Compound  System  Functional  Remark  Result
non-crystalline Al2O3 carrying 7.2 OH per nm² of surface  surface O atom (bonded to H and 2 Al; donating an H bond to O; 2.5 Å below the adsorbate-free surface's top heavy atom) beside intact adsorbed GeCl4, coverage 0.90 per nm²  r²SCAN+rVV10  one small patch, and a learned potential made the glass; the surface is metastable, as it has a lower form; a bond of the surface opens  bond length O-H 1.03 Å; shortest bond length O-Al 1.78 Å; longest bond length O-Al 1.79 Å; hydrogen-bond length from H to its acceptor (donated to O) 1.54 Å
non-crystalline HfO2 carrying 6.7 OH per nm² of surface  surface O atom (bonded to H and Hf, and to Zr of the adsorbate; level with the adsorbate-free surface's top heavy atom; one of 2 alike) beside reacted Zr(NMe2)4 (turned into C8H25N4Zr (with H from the slab, on Hf and O)), coverage 0.84 per nm²  r²SCAN+rVV10  one small patch, and a learned potential made the glass; other products may be lower  bond length O-H 0.97 Å; bond length O-Hf 2.18 Å; bond length O-Zr (to the adsorbate) 2.21 Å
amorphous InGaZnO4 with 6.9 OH per nm²  surface O atom (bonded to H and Zn, and to Si of the adsorbate; donating an H bond to Cl; 0.4 Å above the adsorbate-free surface's top heavy atom) beside reacted SiMe3Cl (split into C3H9Si (on O) and Cl (on In)), coverage 0.86 per nm²  r²SCAN+rVV10  one small patch, and a learned potential made the glass; the surface is metastable, as it has a lower form; other products may be lower  bond length O-H 0.98 Å; bond length O-Zn 2.09 Å; bond length O-Si (to the adsorbate) 1.70 Å; hydrogen-bond length from H to its acceptor (donated to Cl) 2.13 Å
low-cristobalite SiO2 (101) facet terminated by single silanols at 4.9/nm²  surface O atom (bonded to H and Si, and to Al of the adsorbate; donating an H bond to O; 0.1 Å below the adsorbate-free surface's top heavy atom) beside the adsorbed product of the step O-H* + AlMe2Cl → O-AlMeCl* + CH4, coverage 0.61 per nm²  r²SCAN+rVV10  the product may have lower forms  bond length O-H 0.98 Å; bond length O-Si 1.69 Å; bond length O-Al (to the adsorbate) 1.95 Å; hydrogen-bond length from H to its acceptor (donated to O) 2.15 Å
Ru(0001)-(2×2) with 0.25 ML of O in hcp sites  O atom (in OH; bonded to H, and to 2 Ru of the surface) of the adsorbed product of the step H2O → OH* + H* (H2O dissociates at a bond to H), coverage 0.99 per nm²  r²SCAN+rVV10  the product may have lower forms  bond length O-H 0.97 Å; shortest bond length O-Ru (to the surface) 2.08 Å; longest bond length O-Ru (to the surface) 2.15 Å; height above the adsorbate-free surface's top heavy atom 0.5 Å
hydroxylated monoclinic ZrO2(001) surface (7.5 bridging OH/nm²)  surface O atom (bonded to H and 2 Zr; donating an H bond to O; 0.7 Å below the surface's top heavy atom; one of 4 alike)  r²SCAN+rVV10  -  bond length O-H 0.97 Å; shortest bond length O-Zr 2.17 Å; longest bond length O-Zr 2.20 Å; hydrogen-bond length from H to its acceptor (donated to O) 2.07 Å
H-covered Si(100)-p(2×1) with all dimers doubly occupied (one H per dimer Si)  O atom (in C5H9O2; bonded to H and C; donating an H bond to O) of reacted acetylacetone (enol) (turned into C5H9O2 (with H from the slab, on Si)), coverage 0.85 per nm²  r²SCAN+rVV10  other products may be lower  bond length O-H 0.97 Å; bond length O-C 1.36 Å; hydrogen-bond length from H to its acceptor (donated to O) 1.82 Å; height above the adsorbate-free surface's top heavy atom 3.5 Å
pristine RuAl(110)  O atom (bonded to H and C) of intact adsorbed hexafluoroacetylacetone (enol), coverage 1.00 per nm²  r²SCAN+rVV10  -  bond length O-H 0.97 Å; bond length O-C 1.42 Å; height above the adsorbate-free surface's top heavy atom 2.5 Å